When B2SbP (P-4m2, no. 115) is calculated with DFT (PBE), the maximum zone-centre phonon frequency ω_max of the modelled cell is 713.4 cm-1 and the ΔE_mix vs. F-43m BP and F-43m BSb is 142.4 meV/atom.
When K2ReICl5 (I4mm) is calculated with SevenNet-0 (machine-learned potential), the maximum zone-centre phonon frequency ω_max of the modelled cell is 309.5 cm-1.
We ran PET-OMat-S+D3(BJ) (machine-learned potential) on Sn2GeSiC2N8 (Pm, no. 6) and found that its maximum zone-centre phonon frequency ω_max of the modelled cell is 1285 cm-1.
We ran MACE-MPA-0 (machine-learned potential) on SrPb2MgNb2O9 (P-3m1, no. 164) and found that its maximum zone-centre phonon frequency ω_max of the modelled cell is 779.9 cm-1.
When Ta4Mo2SiCN4 (Imm2, no. 44) is calculated with PET-OMat-S (machine-learned potential), the maximum zone-centre phonon frequency ω_max of the modelled cell is 641.7 cm-1.
When Mg3STe2 (Immm, no. 71) is calculated with revPBE, the maximum zone-centre phonon frequency ω_max of the modelled cell is 315.9 cm-1.
We ran GFN1-xTB (tight binding) on Ga2Al2As3P (Fmm2, no. 42) and found that its maximum zone-centre phonon frequency ω_max of the modelled cell is 382.1 cm-1 and its ΔE_mix vs. P-4m2 GaAlP2 and P-4m2 GaAlAs2 is -18.52 meV/atom.
We ran PET-OMAD-S (machine-learned potential) on ordered Zn0.25Cd0.75Se (P-43m, no. 215) and found that its maximum zone-centre phonon frequency ω_max of the modelled cell is 194.6 cm-1 and its ΔE_mix vs. F-43m CdSe and F-43m ZnSe is 7.345 meV/atom.
When CeSnO4 (I41/amd, no. 141) is calculated with DFT (PBE), the maximum zone-centre phonon frequency ω_max of the modelled cell is 721.6 cm-1, the G_VRH is 33.16 GPa, the Hill-averaged Young's modulus is 91.90 GPa, the second-order elastic constant C11 is 214.2 GPa, the second-order elastic constant C12 is 70.96 GPa and the second-order elastic constant C13 is 99.29 GPa.
When Mg2Zn2SiGeS8 (C2/m, no. 12) is calculated with r2SCAN meta-GGA, the maximum zone-centre phonon frequency ω_max of the modelled cell is 415.6 cm-1 and the ΔE_mix vs. Imma MgZnGeS4 and Imma MgZnSiS4 is 0.396 meV/atom.
We ran SevenNet-l3i5 (machine-learned potential) on Bi2P2Te2S (P2/m, no. 10) (remark: doubtful: it relaxed to a cell whose proportions differ from the given one's by over 8%) and found that its maximum zone-centre phonon frequency ω_max of the modelled cell is 527.1 cm-1.
We ran PET-OMAD-S (machine-learned potential) on InAl3AsP3 (Cm, no. 8) and found that its maximum zone-centre phonon frequency ω_max of the modelled cell is 431.2 cm-1 and its ΔE_mix vs. I-42m InAl3P4 and I-42m InAl3As4 is 2.014 meV/atom.
We ran PET-OMat-S (machine-learned potential) on AgAu (P63/mmc) and found that its maximum zone-centre phonon frequency ω_max of the modelled cell is 152.6 cm-1 and its ΔE_mix vs. P63/mmc Au and P63/mmc Ag is -49.23 meV/atom.
When ordered ZnTe0.75S0.25 (P-43m, no. 215) is calculated with DFT (PBE), the maximum zone-centre phonon frequency ω_max of the modelled cell is 240.9 cm-1 and the ΔE_mix vs. F-43m ZnTe and F-43m ZnS is 42.75 meV/atom.
We ran DFT (PBE) on matlockite-type SrFCl (P4/nmm, no. 129) and found that its maximum zone-centre phonon frequency ω_max of the modelled cell is 312.3 cm-1.
We ran DFT (PBEsol) on In2H2Cl3F (Fmmm, no. 69) and found that its maximum zone-centre phonon frequency ω_max of the modelled cell is 1563 cm-1.